At the r2SCAN+rVV10 level, monoclinic C7H6ClNS in #14 shows an electrons per atom (filled shells, S 3p) of 4.4, a band centre from the valence band top (filled shells, S 3p) of -1.26 eV, an electrons per atom (filled shells, Cl 3p) of 5.1 and a band centre from the valence band top (filled shells, Cl 3p) of -3.44 eV.
At the DFT (r2SCAN) level, SrFeNiAs2 in I-4m2 shows an electrons per atom (filled shells, Fe 3d) of 6.8, a band centre from the Fermi level (filled shells, Fe 3d) of -2.84 eV, an electrons per atom (filled shells, Ni 3d) of 8.9, a band centre from the Fermi level (filled shells, Ni 3d) of -1.91 eV, an electrons per atom (filled shells, As 4s) of 1.7 and a band centre from the Fermi level (filled shells, As 4s) of -11.63 eV.
At the DFT (r2SCAN) level, hexagonal YSc2Al6 in #191 shows an electrons per atom (filled shells, Y 4d) of 2.5, a band centre from the Fermi level (filled shells, Y 4d) of -2.21 eV, an electrons per atom (filled shells, Sc 3d) of 2.0, a band centre from the Fermi level (filled shells, Sc 3d) of -1.67 eV, an electrons per atom (filled shells, Al 3p) of 2.3 and a band centre from the Fermi level (filled shells, Al 3p) of -3.06 eV.
At the r2SCAN+rVV10 level, triclinic C9H13Cl2CuN3 in #2 shows an electrons per atom (filled shells, N 2p) of 3.6, a band centre from the valence band top (filled shells, N 2p) of -5.38 eV, an electrons per atom (filled shells, H 1s) of 0.6, a band centre from the valence band top (filled shells, H 1s) of -6.02 eV, an electrons per atom (filled shells, Cu 3d) of 9.3 and a band centre from the valence band top (filled shells, Cu 3d) of -2.27 eV.
According to r2SCAN+rVV10, triclinic C23H18Ag2N12 in #1 has an electrons per atom (filled shells, Ag 4d) of 9.8, a band centre from the valence band top (filled shells, Ag 4d) of -1.74 eV, an electrons per atom (filled shells, C 2p) of 2.6, a band centre from the valence band top (filled shells, C 2p) of -5.50 eV, an electrons per atom (filled shells, N 2p) of 3.5 and a band centre from the valence band top (filled shells, N 2p) of -4.17 eV.
According to DFT (r2SCAN), monoclinic CaLa8Ru4 in #12 has an electrons per atom (filled shells, La 5d) of 2.1, a band centre from the Fermi level (filled shells, La 5d) of -1.63 eV, an electrons per atom (filled shells, La 4f) of 0.2, a band centre from the Fermi level (filled shells, La 4f) of -1.61 eV, an electrons per atom (filled shells, Ru 4d) of 7.4 and a band centre from the Fermi level (filled shells, Ru 4d) of -1.94 eV.
According to r2SCAN+rVV10, monoclinic C4H12AgNSe5 in #9 has an electrons per atom (filled shells, Ag 4d) of 9.8, a band centre from the valence band top (filled shells, Ag 4d) of -3.46 eV, an electrons per atom (filled shells, C 2p) of 3.0, a band centre from the valence band top (filled shells, C 2p) of -6.92 eV, an electrons per atom (filled shells, N 2p) of 2.3 and a band centre from the valence band top (filled shells, N 2p) of -7.93 eV.
According to r2SCAN+U, monoclinic BaFe2(SeO3)4 in #13 has an electrons per atom (filled shells, O 2p) of 5.0 and a band centre from the valence band top (filled shells, O 2p) of -2.75 eV.
According to DFT (r2SCAN), orthorhombic SrAgAl2Si in #44 has an electrons per atom (filled shells, Ag 4d) of 9.8, a band centre from the Fermi level (filled shells, Ag 4d) of -5.64 eV, an electrons per atom (filled shells, Al 3p) of 2.5, a band centre from the Fermi level (filled shells, Al 3p) of -3.25 eV, an electrons per atom (filled shells, Si 3p) of 3.4 and a band centre from the Fermi level (filled shells, Si 3p) of -3.07 eV.
At the DFT (r2SCAN) level, monoclinic Ba4GaO in #11 shows an electrons per atom (filled shells, Ba 5p) of 5.9, a band centre from the Fermi level (filled shells, Ba 5p) of -14.24 eV, an electrons per atom (filled shells, Ga 4s) of 1.7, a band centre from the Fermi level (filled shells, Ga 4s) of -5.30 eV, an electrons per atom (filled shells, Ga 4p) of 3.3 and a band centre from the Fermi level (filled shells, Ga 4p) of -0.58 eV.
At the DFT (r2SCAN) level, tetragonal Zr4NiZn3 in #123 shows an electrons per atom (filled shells, Zr 4d) of 3.4, a band centre from the Fermi level (filled shells, Zr 4d) of -1.86 eV, an electrons per atom (filled shells, Ni 3d) of 8.8, a band centre from the Fermi level (filled shells, Ni 3d) of -2.27 eV, an electrons per atom (filled shells, Zn 3d) of 9.9 and a band centre from the Fermi level (filled shells, Zn 3d) of -7.32 eV.
According to DFT (r2SCAN), orthorhombic V6GaAl5 in #71 has an electrons per atom (filled shells, Al 3p) of 2.4 and a band centre from the Fermi level (filled shells, Al 3p) of -3.91 eV.
According to r2SCAN+rVV10, Ba2TeBr2F in Ibam has an electrons per atom (filled shells, Br 4p) of 5.7, a band centre from the Fermi level (filled shells, Br 4p) of -3.02 eV, an electrons per atom (filled shells, F 2p) of 5.7 and a band centre from the Fermi level (filled shells, F 2p) of -5.12 eV.
According to r2SCAN+U, tetragonal Y2Cr2O7 in #88 has an electrons per atom (filled shells, Y 4d) of 1.1, a band centre from the valence band top (filled shells, Y 4d) of -3.66 eV, an electrons per atom (filled shells, Cr 3d) of 3.9, a band centre from the valence band top (filled shells, Cr 3d) of -3.08 eV, an electrons per atom (filled shells, O 2p) of 4.9 and a band centre from the valence band top (filled shells, O 2p) of -3.05 eV.
At the DFT (r2SCAN) level, orthorhombic HfZr2NiIr2Al3 in #38 shows an electrons per atom (filled shells, Hf 5d) of 3.0, a band centre from the Fermi level (filled shells, Hf 5d) of -2.95 eV, an electrons per atom (filled shells, Zr 4d) of 3.0, a band centre from the Fermi level (filled shells, Zr 4d) of -2.77 eV, an electrons per atom (filled shells, Ni 3d) of 8.9 and a band centre from the Fermi level (filled shells, Ni 3d) of -2.32 eV.
At the DFT (r2SCAN) level, cubic ZrZn4 in #225 shows an electrons per atom (filled shells, Zr 4d) of 3.9, a band centre from the Fermi level (filled shells, Zr 4d) of -1.88 eV, an electrons per atom (filled shells, Zn 3d) of 10 and a band centre from the Fermi level (filled shells, Zn 3d) of -7.61 eV.
At the DFT (r2SCAN) level, SrLaMg in I4mm shows an electrons per atom (filled shells, La 5d) of 2.7, a band centre from the Fermi level (filled shells, La 5d) of -0.80 eV, an electrons per atom (filled shells, La 4f) of 0.1 and a band centre from the Fermi level (filled shells, La 4f) of -0.50 eV.
According to DFT (r2SCAN), monoclinic ThVO4Cl in #12 has an electrons per atom (filled shells, O 2p) of 4.7, a band centre from the valence band top (filled shells, O 2p) of -2.42 eV, an electrons per atom (filled shells, Cl 3p) of 5.4 and a band centre from the valence band top (filled shells, Cl 3p) of -0.97 eV.
According to DFT (r2SCAN), monoclinic RbLa2NbO6 in #12 has an electrons per atom (filled shells, Rb 4p) of 5.9, a band centre from the valence band top (filled shells, Rb 4p) of -9.21 eV, an electrons per atom (filled shells, La 5d) of 1.1, a band centre from the valence band top (filled shells, La 5d) of -2.00 eV, an electrons per atom (filled shells, La 4f) of 0.2 and a band centre from the valence band top (filled shells, La 4f) of -0.97 eV.
At the DFT (r2SCAN) level, triclinic Ti2O(PO4)2·2H2O in #2 shows an electrons per atom (filled shells, Ti 3d) of 1.9, a band centre from the valence band top (filled shells, Ti 3d) of -3.56 eV, an electrons per atom (filled shells, H 1s) of 0.3, a band centre from the valence band top (filled shells, H 1s) of -7.07 eV, an electrons per atom (filled shells, P 3p) of 1.0 and a band centre from the valence band top (filled shells, P 3p) of -5.19 eV.
According to DFT (r2SCAN), rhombohedral Ti2V3Co in #166 has an electrons per atom (filled shells, Ti 3d) of 2.9, a band centre from the Fermi level (filled shells, Ti 3d) of -1.31 eV, an electrons per atom (filled shells, V 3d) of 4.0, a band centre from the Fermi level (filled shells, V 3d) of -1.58 eV, an electrons per atom (filled shells, Co 3d) of 7.8 and a band centre from the Fermi level (filled shells, Co 3d) of -2.39 eV.
At the DFT (r2SCAN) level, Y6In5Al in Cmmm shows an electrons per atom (filled shells, Al 3p) of 2.2 and a band centre from the Fermi level (filled shells, Al 3p) of -2.16 eV.
According to DFT (r2SCAN), monoclinic CuSeS in #10 has an electrons per atom (filled shells, Cu 3d) of 9.6, a band centre from the Fermi level (filled shells, Cu 3d) of -2.76 eV, an electrons per atom (filled shells, Se 4p) of 4.4, a band centre from the Fermi level (filled shells, Se 4p) of -4.12 eV, an electrons per atom (filled shells, S 3p) of 4.4 and a band centre from the Fermi level (filled shells, S 3p) of -4.21 eV.
At the DFT (r2SCAN) level, tetragonal Zn2GaAl9 in #123 shows an electrons per atom (filled shells, Al 3p) of 2.2 and a band centre from the Fermi level (filled shells, Al 3p) of -4.61 eV.
At the r2SCAN+U+rVV10 level, trigonal Ga2TiF6 in #164 shows an electrons per atom (filled shells, Ga 4s) of 1.5, a band centre from the valence band top (filled shells, Ga 4s) of -3.36 eV, an electrons per atom (filled shells, Ga 4p) of 0.8, a band centre from the valence band top (filled shells, Ga 4p) of -4.41 eV, an electrons per atom (filled shells, Ti 3d) of 1.7 and a band centre from the valence band top (filled shells, Ti 3d) of -7.30 eV.
According to DFT (r2SCAN), La2MnPt4Sn3 in P-4m2 has an electrons per atom (filled shells, Pt 5d) of 9.1, a band centre from the Fermi level (filled shells, Pt 5d) of -3.49 eV, an electrons per atom (filled shells, Sn 5s) of 1.4, a band centre from the Fermi level (filled shells, Sn 5s) of -8.02 eV, an electrons per atom (filled shells, Sn 5p) of 2.8 and a band centre from the Fermi level (filled shells, Sn 5p) of -3.33 eV.
According to r2SCAN+rVV10, monoclinic Ba2AlTe4 in #11 has an electrons per atom (filled shells, Ba 5p) of 6.0, a band centre from the Fermi level (filled shells, Ba 5p) of -13.52 eV, an electrons per atom (filled shells, Al 3p) of 2.0, an electrons per atom (filled shells, Te 5s) of 1.8, a band centre from the Fermi level (filled shells, Te 5s) of -10.80 eV and an electrons per atom (filled shells, Te 5p) of 4.9.
According to r2SCAN+rVV10, triclinic C12H9CdCl2N3 in #2 has an electrons per atom (filled shells, Cd 4d) of 10, a band centre from the valence band top (filled shells, Cd 4d) of -6.93 eV, an electrons per atom (filled shells, C 2p) of 2.8, a band centre from the valence band top (filled shells, C 2p) of -5.05 eV, an electrons per atom (filled shells, N 2p) of 3.7 and a band centre from the valence band top (filled shells, N 2p) of -5.09 eV.
According to DFT (r2SCAN), monoclinic BaZnGa in #12 has an electrons per atom (filled shells, Ba 5p) of 6.0, a band centre from the Fermi level (filled shells, Ba 5p) of -14.01 eV, an electrons per atom (filled shells, Zn 3d) of 10, a band centre from the Fermi level (filled shells, Zn 3d) of -7.23 eV, an electrons per atom (filled shells, Ga 4s) of 1.6 and a band centre from the Fermi level (filled shells, Ga 4s) of -6.00 eV.
According to r2SCAN+rVV10, tetragonal LiLaSb2 in #129 has an electrons per atom (filled shells, La 5d) of 2.1, a band centre from the Fermi level (filled shells, La 5d) of -2.06 eV, an electrons per atom (filled shells, La 4f) of 0.2, a band centre from the Fermi level (filled shells, La 4f) of -1.05 eV, an electrons per atom (filled shells, Sb 5s) of 1.6 and a band centre from the Fermi level (filled shells, Sb 5s) of -8.65 eV.
At the DFT (r2SCAN) level, rhombohedral LaPdPtZn in #160 shows an electrons per atom (filled shells, La 5d) of 2.1, a band centre from the Fermi level (filled shells, La 5d) of -2.62 eV, an electrons per atom (filled shells, La 4f) of 0.2, a band centre from the Fermi level (filled shells, La 4f) of -2.26 eV, an electrons per atom (filled shells, Pd 4d) of 9.4 and a band centre from the Fermi level (filled shells, Pd 4d) of -3.05 eV.
According to r2SCAN+rVV10, trigonal CaMnTe2 in #164 has an electrons per atom (filled shells, Mn 3d) of 5.4, a band centre from the valence band top (filled shells, Mn 3d) of -3.27 eV, an electrons per atom (filled shells, Te 5s) of 1.9, a band centre from the valence band top (filled shells, Te 5s) of -10.72 eV, an electrons per atom (filled shells, Te 5p) of 5.2 and a band centre from the valence band top (filled shells, Te 5p) of -2.30 eV.